Simulation summary

DFT (r2SCAN) gives Zr6Y2BaN9 [C2/m] a density of 6.82 g/cm³, an energy above competing phases of 99 meV/atom, a cohesive energy of 6.63 eV/atom and a states at Fermi level of 0.26 per eV per atom.